Computed values

We ran r2SCAN on O4 Pt1 Rh1 (space group Cmmm) and found that its Rh-site μ_spin magnitude (incl. SOC) is 0.28 μB and its total spin magnetic moment with spin-orbit coupling is 0.76 μB per formula unit.
We ran r²SCAN+rVV10 on As4 Ge1 Mg3 Rb2 (space group C222) and found that its dNN(Ge–As) is 2.51 Å, its dNN(Mg–As) is 2.63 Å and its dNN(Rb–As) is 3.61 Å.